DFT results

formula, space group, system, method, remark, result
hexagonal TaN, "P6̄m2, No. 187", "Sb substituting for Ta, chemical potentials bounded by the elemental phases or spontaneous vacancy formation, competing compounds not considered", optB86b-vdW on r2SCAN geometries, not checked against measurements, "defect formation energy of dissolved Sb, Ta-rich chemical potentials, bulk Sb reference 5.70 eV; defect formation energy of dissolved Sb, N-rich chemical potentials, bulk Sb reference 3.03 eV"
AlCl₄* → AlCl₃* + Cl* step on a θ-CuAl₂(101) slab with mixed Al/Cu termination, -, -, rev-vdW-DF2, -, "Al-Cl separation at the saddle point for the dissociating bond 3.19 Å; ν‡ (magnitude of the imaginary frequency, fixed slab) 36 cm^-1; q_Bader(ads) at the TS -1.18 e; ZPVE correction to the forward barrier height -0.02 eV"
4H-SiC, P63mc, "C on Si's site next to Cl on C's site, 4H polytype, charge 0, spin 1/2, on the hexagonal site of C and the quasi-cubic site of Si, about Cs symmetry, nucleus: Cl with 3 Si at 2.18 to 2.51 Å, part of the defect, 2.51 Å from the atom with the most spin", DD-PBE0 on HSE06 geometries, -, quadrupolar coupling constant C_Q of chlorine-35 26.0 MHz; Voronoi atomic spin population ρ 0.019 electrons
wet-etch step in which aqueous F⁻ together with NH₄⁺ breaks the Si-N bond of Si(CH₃)(NH₂)₂-NHSiH₃ (cluster model for SiCN), -, "with 3 extra waters treated explicitly, 1 mol L⁻¹ preassembled etchant, via an associative path other than the lowest path identified", r2SCAN-D4/SMD//B3LYP-D4, this method missed its lab check; ωB97M-V's Si-N barriers are far below those from measured etch rates, ΔG‡ at 25 °C (maximum rise in G from the reactants or any prior minimum) 81.3 kJ/mol
amorphous In-Zn oxide (In:Zn = 2:1), -, "H atom (neighbours In at 1.79 Å (which has 4 O), In at 2.20 Å (5 O); nearest O at 2.77 and 2.83 Å) at an O vacancy holding one H (charge +1; as H on metal; the missing O was bonded to 4 In; nearest metals In at 2.1 Å, In at 2.2 Å, In at 2.4 Å, In at 2.8 Å and Zn at 3.7 Å)", r²SCAN, "such values missed their lab check, which had only other elements; a learned potential made the glass; the structure isn't a minimum in HSE06", NQCC C_Q for ²H 0.065 MHz; electric field gradient asymmetry parameter 0.09
α-Al₂O₃, "R3̄c, No. 167", "Pt substituting for Al, most favourable atomic arrangement for each defect charge", r²SCAN, the supercell may bias an open shell's anisotropy; not checked against measurements, "minimum eigenvalue of the elastic dipole tensor P(q = -1), electron chemical potential at the VBM (positive for a defect that expands the host) 13.1 eV; intermediate principal value of the elastic dipole tensor (positive = expansive) for charge state -1, Fermi level at the VBM 24.0 eV; highest principal component of the elastic dipole tensor, P_max (charge state -1, Fermi level at the valence band maximum, positive for expansion of the host) 24.0 eV"
one additional O atom incorporated in an amorphous Zr₄₁Si₁₁N₄₈ matrix, -, "single supercell, highest TS on the easiest percolation path, d(Zr) = 2.01, 2.04, 2.14 Å", r²SCAN, a learned potential made the glass, "magnitude of the imaginary mode of O in a rigid host, lowest of three modes 206 cm^-1; middle of the three O normal-mode frequencies in a rigid host 452 cm^-1; highest of the three O vibrational frequencies with host atoms fixed 640 cm^-1"
five-coordinate site of ScF₃(100), -, "top Sc atom (originally bonded to 5 F) carrying 2 CH3CN, periodic surface cell, 1.62 nm² in area", r2SCAN+rVV10, a state may be metastable; includes a rearrangement of the surface, q_Bader(Sc) 2.29 e; net Bader charge of all ligands 0.13 e; outward movement of the Sc atom 0.21 Å; smallest bond length linking the scandium atom to the surface 2.04 Å; no. of Sc-surface bonds left 5